According to r2SCAN, the CuAl/3C-SiC(001) interface has an interface energy of 2.20 J/m2.

According to r2SCAN+rVV10, the γ′-Cu3Al(001)/tetragonal Sr4P2O(110) interface (remark: this method failed a lab check: work of separation) has a separation work of 1.04 J/m2.

At the r2SCAN level, the HfMo2/AlGaAs2(001) interface shows an interface energy of 0.45 J/m2.

At the r2SCAN level, the Ta5Si3/Si(111) interface, with interfacial Cl shows an interface energy of 1.26 J/m2.

According to r2SCAN, the interface between W3Pd and amorphous ZrO2 (remark: a learned potential made the glass; this method failed a lab check: effective work function on HfO₂) has an effective work function (EWF) of 4.112 eV.

According to r2SCAN with hybrid band edges, amorphous Ti0.6Be0.4O1.16N0.29 on 4H-SiC (remark: a learned potential made the glass; this method failed a lab check: barrier for electrons) has an electron injection barrier of -0.833 eV.

At the r2SCAN+rVV10 with HSE06 band edges level, P63/mmc Ti(10-11) on Cm AlGa3N4(010) [wurtzite (11-20)] (remark: this method failed a lab check: a barrier's change between two metals on one substrate) shows an n-type SBH of 0.86 eV and a p-type SBH of 2.87 eV.

According to r2SCAN, the interface between Bi3Ba and amorphous HfO2 (remark: a learned potential made the glass; this method failed a lab check: effective work function on HfO₂) has an effective work function (EWF) of 3.541 eV.

At the r2SCAN with HSE06 band edges level, the Ni2Si/Si(111) interface, with interfacial Mo (remark: this method failed its lab check) shows an n-type SBH of 0.25 eV and a p-type SBH of 0.87 eV.

At the r2SCAN with HSE06 band edges level, the interface between crystalline Mo3AlN4 and amorphous HfO2, interfacial oxygen 7 nm⁻² (remark: a learned potential made the glass; doubtful) shows a p-type SBH of 4.049 eV.

At the r2SCAN+rVV10 with HSE06 band edges level, F-43m ZnSe(110) on Pnma CaTiO3(001) shows a VBO (film relative to the substrate) of 2.69 eV and a CBO (film relative to the substrate) of 1.10 eV.

At the r2SCAN+rVV10 level, a film of tetragonal Si3Ge(112) [diamond structure (110)] on tetragonal CuInS2(110) (remark: not checked against measurements) shows a VBO (film relative to the substrate) of 0.27 eV and a CBO (film relative to the substrate) of 0.38 eV.